{"formula": "Ba3CaF8", "sg": "I4/mmm", "xc": "r2SCAN", "mean Bader charge (Ba) [e]": 1.71, "mean Bader charge (Ca) [e]": 1.72, "mean Bader charge (F) [e]": -0.86}
{"formula": "C12H8FeMoN2O4", "sg": "P21/m, No. 11", "xc": "r2SCAN+rVV10", "mean Bader charge (N) [e]": -1.35, "mean Bader charge (H) [e]": 0.09, "mean Bader charge (Fe) [e]": 1.60, "mean Bader charge (Mo) [e]": 2.68, "mean Bader charge (C) [e]": 0.17, "mean Bader charge (O) [e]": -1.07}
{"formula": "FePaGe2O8", "sg": "I-4m2, No. 119", "xc": "r2SCAN+U", "mean Bader charge (Fe) [e]": 2.04, "mean Bader charge (Pa) [e]": 3.12, "mean Bader charge (Ge) [e]": 2.46, "mean Bader charge (O) [e]": -1.26}
{"formula": "Sr4YIn5", "sg": "P4/mmm", "xc": "r2SCAN", "mean Bader charge (Sr) [e]": 1.28, "mean Bader charge (Y) [e]": 1.46, "mean Bader charge (In) [e]": -1.31}
{"formula": "Sr2Pt4GeSi3", "sg": "P-4m2", "xc": "r2SCAN", "mean Bader charge (Sr) [e]": 1.41, "mean Bader charge (Pt) [e]": -1.35, "mean Bader charge (Ge) [e]": 0.36, "mean Bader charge (Si) [e]": 0.74}
{"formula": "Mo2IrPd", "sg": "Pmm2, No. 25", "xc": "r2SCAN", "mean Bader charge (Mo) [e]": 0.75, "mean Bader charge (Ir) [e]": -0.92, "mean Bader charge (Pd) [e]": -0.59}
{"formula": "Y3Sc2S7", "sg": "Cm, No. 8", "xc": "r2SCAN", "mean Bader charge (Y) [e]": 2.00, "mean Bader charge (Sc) [e]": 1.82, "mean Bader charge (S) [e]": -1.38}
{"formula": "ScPd4In", "sg": "C2/m, No. 12", "xc": "r2SCAN", "mean Bader charge (Sc) [e]": 1.64, "mean Bader charge (Pd) [e]": -0.55, "mean Bader charge (In) [e]": 0.55}
{"formula": "Y2Ir3AuGa4", "sg": "P-4m2, No. 115", "xc": "r2SCAN", "mean Bader charge (Y) [e]": 1.84, "mean Bader charge (Ir) [e]": -1.48, "mean Bader charge (Au) [e]": -0.80, "mean Bader charge (Ga) [e]": 0.39}
{"formula": "Sr3Cr2O8", "sg": "C2, No. 5", "xc": "r2SCAN+U", "mean Bader charge (Sr) [e]": 1.66, "mean Bader charge (Cr) [e]": 2.08, "mean Bader charge (O) [e]": -1.14}
{"formula": "RbInH2", "sg": "Pnma, No. 62", "xc": "r2SCAN", "mean Bader charge (Rb) [e]": 0.80, "mean Bader charge (In) [e]": 0.23, "mean Bader charge (H) [e]": -0.52}
{"formula": "ZnScInTe3", "sg": "Pnma, No. 62", "xc": "r2SCAN+rVV10", "mean Bader charge (Zn) [e]": 0.53, "mean Bader charge (Sc) [e]": 1.68, "mean Bader charge (In) [e]": 0.59, "mean Bader charge (Te) [e]": -0.93}